| Compound | Space group | System | Functional | Result |
|---|---|---|---|---|
| Mg3MoN4 | C2/m | - | DFT-HSE06 | volume 12.2 Å³ per atom |
| CsVCl6 | F-43m | (110) surface, 7.1 Å film | DFT-HSE06 | ionization energy 8.03 eV |
| Ba5Sr4(100) slab | I4/mmm | film thickness 7.2 Å | DFT-HSE06 | calculated band gap 0.00 eV |
| GdO4Sr2 | Pbam | - | DFT-PBEsol | magnetic moment 0.86 μB per atom |